Computed values

Task: estimate the GGA-PBEsol result for the band of the O-H stretch of OH bonded to Si (one mode per cell) at the reacting site before the step Ga-O-H* + HfCl4 → Ga-O-HfCl3* + HCl (earlier: GaMe3 binds at O-H and loses Me as CH4, then H2O replaces the grafted group's Me with OH, releasing CH4 (twice)) on α-cristobalite SiO2(101) with 4.9 single silanols per nm² (1.6 nm² cell) (remark: such values missed their lab check in r2SCAN+rVV10; another conformer than in r2SCAN+rVV10).
Answer: harmonic frequency 3606 1/cm